Calculated properties

MgNiTh2N4 in Pmm2, +1.5% shear strain between [001] and [100]
functional: r²SCAN
N(E) within ~0.2 eV of EF: 0.197 states/eV per atom
strain-induced change in total energy: 0.234 meV atom⁻¹
τ_shear: 0.339 GPa

CMo2 in P-3m1
functional: LDA
N(E) within ~0.2 eV of EF: 0.469 states/eV per atom
mean magnitude of the group velocity on the Fermi surface: 6.421 10⁵ m/s

dihafnium nitride in Pnnm
functional: HSE12s
N(E) within ~0.2 eV of EF: 0.322 states/eV per atom

RuV2 in P-3m1
functional: r²SCAN
N(E) within ~0.2 eV of EF: 0.521 states/eV per atom
free-carrier plasma energy averaged over all directions: 4.664 eV
bare in-plane plasma frequency ωp,ab: 4.519 eV
intraband plasma frequency ωp (E ∥ c): 4.940 eV
product of resistivity and electron mean free path, averaged over directions: 12.15 10⁻¹⁶ Ω m²
resistivity–mean free path product in the basal plane: 12.95 10⁻¹⁶ Ω m²

GaIr2Ca2Si in P4mm
functional: PBEsol
N(E) within ~0.2 eV of EF: 0.464 states/eV per atom
shear modulus (VRH average): 50.86 GPa
Young's modulus (Voigt–Reuss–Hill average): 124.9 GPa
elastic stiffness coefficient c11: 189.0 GPa
elastic stiffness coefficient c12: 59.04 GPa
elastic stiffness coefficient c13: 39.50 GPa

GaIn2N2As in P3m1, [1-100], [11-20] shear strain component = +3%
functional: rev-vdW-DF2
N(E) within ~0.2 eV of EF: 0.106 states/eV per atom
strain-induced change in total energy: 2.502 meV atom⁻¹
τ_shear: 1.361 GPa

TiNbPt6 in P4/mmm
functional: HSE06
N(E) within ~0.2 eV of EF: 0.668 states/eV per atom

ZnCu3 in Pmm2
functional: PBEsol
N(E) within ~0.2 eV of EF: 0.264 states/eV per atom
mean magnitude of the group velocity on the Fermi surface: 9.797 10⁵ m/s
free-carrier plasma energy averaged over all directions: 8.186 eV
product of resistivity and electron mean free path, averaged over directions: 7.944 10⁻¹⁶ Ω m²

MoZr2HfN4 in P3m1
functional: PBEsol
N(E) within ~0.2 eV of EF: 0.558 states/eV per atom

C49-titanium disilicide
functional: HSEsol
N(E) within ~0.2 eV of EF: 0.187 states/eV per atom

CuGePTe in R3m
functional: PBEsol
N(E) within ~0.2 eV of EF: 0.326 states/eV per atom
mean magnitude of the group velocity on the Fermi surface: 4.406 10⁵ m/s
shear modulus (VRH average): 14.66 GPa
Young's modulus (Voigt–Reuss–Hill average): 41.03 GPa
elastic stiffness coefficient c11: 80.96 GPa
elastic stiffness coefficient c12: 69.84 GPa

SiGe4C in P3m1, +2.25% uniaxial strain along [1-100]
functional: GFN1-xTB (tight binding)
N(E) within ~0.2 eV of EF: 0.144 states/eV per atom
strain-induced change in total energy: -0.646 meV atom⁻¹
uniaxial stress σ (positive in tension): -0.618 GPa

NbTiGe in Pmmn
functional: PBEsol
N(E) within ~0.2 eV of EF: 0.667 states/eV per atom
shear modulus (VRH average): 55.07 GPa
Young's modulus (Voigt–Reuss–Hill average): 147.6 GPa
free-carrier plasma energy averaged over all directions: 3.933 eV
product of resistivity and electron mean free path, averaged over directions: 14.22 10⁻¹⁶ Ω m²
Poisson's ratio (Voigt–Reuss–Hill average): 0.340

Mo6AlGe in Pm-3
functional: PBEsol
N(E) within ~0.2 eV of EF: 0.484 states/eV per atom

AlAg5 in P4/mmm, uniaxial [100] strain of -1.5%
functional: HSE06
N(E) within ~0.2 eV of EF: 0.243 states/eV per atom
strain-induced change in total energy: 1.594 meV atom⁻¹
uniaxial stress σ (positive in tension): -1.982 GPa

Mo2W2TaC5 in P3m1
functional: r²SCAN
N(E) within ~0.2 eV of EF: 0.264 states/eV per atom